DFT results

According to r2SCAN+rVV10//rev-vdW-DF2, CH3C(O)2CHC(CH3)O* on Rh(211) (remark: the same calculation in rev-vdW-DF2 missed its lab check; the slab's lower magnetic state isn't used) has a formation energy (against CH4(g), H2O(g) and H2(g)) of 4.67 eV.
According to r2SCAN with HSE06 band edges, K replacing C in 4H-SiC (at the 2b Wyckoff position, CN = 4 (Si), d_avg = 1.88 Å, growth conditions most favourable for incorporation, Δμ(K) = -0.28 eV, Δμ(C) = -0.59 eV, zero = pure element) (remark: a lower state may be missing; an unsure finite-size correction; not converged with the cell's size; not checked against measurements) has a formation energy with Fermi level at valence band top (charge +5) of 5.65 eV.
At the PBEsol on HSE06 geometries level, Fe on Ga's site in wurtzite GaN (P63mc) (charge 0, spin 5/2, about C3v symmetry, nucleus: Ga with 4 N at 1.95 Å, 3.18 Å from the atom with the most spin, mean of 3 alike) (remark: the isotropic part lacks core polarization) shows an isotropic ⁶⁹Ga hyperfine coupling a of 7.42 MHz and an axial ⁶⁹Ga hyperfine coupling b (A∥ = a + 2b) of 1.29 MHz.
According to r2SCAN ΔSCF, the C–Ga complex (C_O–Ga_Al) in alpha-Al2O3 (charge -2, atom: C with 1 Ga at 1.86 Å and 4 Al at 1.88 to 2.01 Å, part of the defect) (remark: such values missed their lab check) has an initial-state part of the C 1s shift (relative to C on Al's site at charge +1) of -11.61 eV.
According to rev-vdW-DF2//r2SCAN+rVV10, HfCl4 adsorbed on a full inhibitor layer of methanesulfonic acid (bound by MeSO3H → CH3SO3* + ½ H2; 5.4 per nm²), less one molecule per cell, on bare Cu(111) (1.48 nm² cell) (remark: not checked against measurements; the inhibitors move aside, over an unknown barrier; the reference layer relaxed to a lower form) has a molecular adsorption energy (negative if bound) of -1.85 eV.
At the HSE06 level, S replacing O in m-ZrO2 (lowest-energy configuration for each charge state) (remark: not checked against measurements) shows a transition level above valence band (+2/0) of 2.17 eV, a pressure coefficient of the transition level's height above the valence band (+2/0) of -12 meV/GPa and a pressure coefficient of the transition level's depth below the conduction band (+2/0) of 8 meV/GPa.
According to PBE0-D3(BJ)//ωB97X-D3(BJ), e + RhH(CO)3 → H + Rh(CO)3+ + 2e (dissociative ionization, gas phase) (remark: not checked against measurements) has a thermochemical threshold energy at 0 K of 10.43 eV.
According to r2SCAN-D4//PBE0-D3(BJ), the gas-phase reaction SiCl3(OAc) → SiCl3 + OAc (remark: not checked against measurements) has a bond dissociation enthalpy at 298 K of 434.7 kJ/mol.
At the transition-state theory on ωB97M-V//r2SCAN+rVV10 level, the reaction Si2H6(g) → Si2H5* + H* (dissociative adsorption; Si2H5 goes to the Ge atom and H to the Si atom) at the two atoms of one dimer (bare Si and bare Ge) on otherwise hydrogen-terminated Si(001) 2x1 surface (2.36 nm² supercell) (remark: r2SCAN+rVV10 missed its lab check on barriers) shows a log10 of the rate of crossing the barrier in s⁻¹ (from the gas at 1 Torr, per free site, 400 °C) of 2.9, a log10 of the rate of crossing the barrier in s⁻¹ (from the gas at 1 Torr, per free site, 600 °C) of 2.7, a log10 of the rate of crossing the barrier in s⁻¹ (from the gas at 1 Torr, per free site, 800 °C) of 2.6, a log10 of the rate of crossing the barrier in s⁻¹ (from the gas at 1 Torr, per free site, 1000 °C) of 2.5, a log10 of the rate constant of crossing the barrier in s⁻¹ (from the adsorbed state, 400 °C) of 9.5 and a log10 of the rate constant of crossing the barrier in s⁻¹ (from the adsorbed state, 600 °C) of 10.1.
At the RPBE level, MoSi2 (C11b), (103)[010] symmetric tilt GB, Cl on Mo site (solute coverage of one atom per 0.99 nm²) (remark: not checked against measurements) shows a segregation energy from a substitutional site in bulk MoSi2 (negative if bound) (most stable site) of -0.93 eV.
According to ωB97X-D3(BJ), gaseous AsBr⁺ (doublet, cation of: arsenic monobromide) has a As-Br distance of 2.164 Å.
According to a collision-limit estimate on CCSD(T)//PBE0-D3(BJ), the gas-phase reaction Ir(CO)3(NO) → Ir(CO)3 + NO (remark: not checked against measurements) has a log10 of an upper bound on the high-pressure rate constant in s⁻¹ (200 °C) of -1.0, a log10 of an upper bound on the high-pressure rate constant in s⁻¹ (300 °C) of 2.6 and a log10 of an upper bound on the high-pressure rate constant in s⁻¹ (400 °C) of 5.0.
At the ωB97M-V/SMD//B3LYP-D4 level, the second transition state in the aqueous cleavage of the Si-O bond of Si(OSi(OH)3)F2-OSi(OH)3 (a cluster model of SiO2) by HF (3 further explicit waters, etchant at 1 mol/L, associative path; at this point: H transfer) shows a Si-O Wiberg bond order (bond to the leaving group) of 0.44, an intrinsic atomic orbital charge on the central Si of 2.04 e and an intrinsic atomic orbital charge on the leaving O of -0.91 e.
According to RPBE//rev-vdW-DF2, the transfer of N(CH3)2 from adsorbed Ta(N(CH3)2)(NH2) onto the N-terminated ε-TaN(10-11) surface to leave adsorbed Ta(NH2) (remark: this method puts whole depositions too far uphill) has a reaction energy (each species adsorbed separately) of 0.12 eV.
According to B2GP-PLYP-D3(BJ)//ωB97X-D3(BJ), the gas-phase ion-pair formation e⁻ + SnCl(OMe) → Sn(OMe)⁺ + Cl⁻ + e⁻ (remark: not checked against measurements) has a thermochemical threshold energy at 0 K of 7.00 eV.
At the PBEsol level, the bcc Mo(110) / 45.5 O atoms per nm² / hcp Ru(0001) junction (stacking from bottom to top, 14:15 coincidence cell, strain ≤ 1.4%, close-packed rows rotated by 11° from one crystal to the next) (remark: the same calculation in r2SCAN missed its lab check; an idealized interface; the parted faces rebuild; a lower structure may exist) shows a work of separation (at the weakest cut) of 0.90 J/m².
At the PBE0-D3(BJ) level, the gas-phase reaction GeHI3 → GeI3 + H shows a Ge-H distance to the leaving ligand in the reactant of 1.524 Å, a total Wiberg-Mayer bond order to the leaving ligand of 0.88, a relaxed force constant of the bond that breaks of 271 N/m, a Bader charge on the leaving ligand in the reactant of -0.27 e and an electronic dissociation energy to unrelaxed fragments of 296 kJ/mol.
According to r2SCAN+rVV10, W replacing As in monoclinic As2Te3 (at the 4i position with 6 Te nearest neighbours at 2.87 Å on average) (remark: this charge state isn't settled) has a Bader charge of the W atom (defect charge +3) of 0.97 e, a Bader charge of the W atom (defect charge +2) of 0.94 e, a Bader charge of the W atom (defect charge +1) of 0.91 e and a Bader charge of the W atom (defect charge -1) of 0.84 e.
According to r2SCAN, an extra Cu atom in amorphous Si2N2O (charge +2, Fermi level at mid-gap, mean over cells' lowest sites) (remark: not checked against measurements; a learned potential made the glass; the guest binds to a flaw of the glass in some cells; the glass settled further in some cells) has a solution energy (against bulk Cu) of 4.14 eV and a solution energy (against a free Cu atom) of 0.24 eV.
At the r2SCAN+rVV10 level, the reaction O-H* + Hf(NMe2)4 → O-Hf(NMe2)3* + HNMe2 (Hf(NMe2)4 = tetrakis(dimethylamido)hafnium) at a full inhibitor layer of bis(dimethylamino)dimethylsilane (bound by SiMe2(NMe2)2 + H* → SiC4H12N* + C2H7N; 1.4 per nm²), less one molecule per cell, on Cu native-oxide surrogate, Cu2O(100) with 5.6 bridging OH per square nanometer (surface cell area 1.43 nm²) (remark: not checked against measurements) shows a reaction energy (from the separated reactants to the adsorbed products) of -2.45 eV.
At the HSE06 on r2SCAN geometries level, the nearest metal to an H on metal at interstitial H (charge -1) in amorphous InGaZnO4 of low density (5.24 g/cm³) (remark: such values missed their lab check, which had only other elements; a learned potential made the glass; some sites include a lasting rearrangement of the glass; most sites probably have a lower form) shows a size of the quadrupole coupling C_Q of ¹¹⁵In (mean over 10 sites where that is In) of 309 MHz, a size of the quadrupole coupling C_Q of ¹¹⁵In (lowest of 10 sites where that is In) of 209 MHz, a size of the quadrupole coupling C_Q of ¹¹⁵In (highest of 10 sites where that is In) of 477 MHz, a scatter (1σ) of the size of the quadrupole coupling C_Q of ¹¹⁵In (over 10 sites where that is In) of 95 MHz, a size of the quadrupole coupling C_Q of ¹¹⁵In (mean over the 5 sites where it's bonded to 4 O and 1 H) of 342 MHz and a size of the quadrupole coupling C_Q of ¹¹⁵In (mean over the 5 sites where it's bonded to 5 O and 1 H) of 276 MHz.
At the B2GP-PLYP-D3(BJ)//ωB97X-D3(BJ) level, gaseous TeEtF (name: ethylfluorotellurium) (remark: not checked against measurements) shows a vertical ionization energy of 8.34 eV, an adiabatic ionization energy of 8.28 eV, a vertical electron affinity of 0.20 eV, an adiabatic electron affinity of 0.95 eV and an anion vertical detachment energy of 1.82 eV.
At the ωB97M-V/SMD//B3LYP-D4 level, the wet-etch step in which aqueous HF2⁻ breaks the Si-Ge bond of Si(OSiH3)(GeH3)2-GeH3 (cluster model for SiGe with native oxide on top) (3 additional explicit H₂O, etchant at 1 mol L⁻¹, associative reaction path) (remark: this method missed its lab check) shows a Gibbs energy of the reactant complex relative to the separated reactants (25 °C) of 33.5 kJ/mol, a Gibbs energy of the first transition state relative to the separated reactants (Si-F forms and 2 H transfers, 25 °C) of 47.5 kJ/mol, a Gibbs energy of the first intermediate relative to the separated reactants (adduct, 25 °C) of 40.4 kJ/mol, a Gibbs energy of the second intermediate relative to the separated reactants (with the bond broken and a new group on the center, 25 °C) of 47.3 kJ/mol, a Gibbs energy of the third transition state relative to the separated reactants (Si-F forms and H transfer, 25 °C) of 52.7 kJ/mol and a Gibbs energy of the third intermediate relative to the separated reactants (with the bond broken and a new group on the center, 25 °C) of 48.8 kJ/mol.
According to r2SCAN, Au in an interstitial position in β-Si3N4 (#176) (q = +1) (remark: such values missed their lab check; the frozen core may make Si's shifts 10 to 20% too large) has an initial-state Si 2p binding-energy shift from the perfect crystal (mean over 3 atoms 2.7 Å from the defect's centre) of 0.74 eV and an initial-state Si 2p binding-energy shift from the perfect crystal (mean over 3 atoms 3.1 Å from the defect's centre) of 0.65 eV.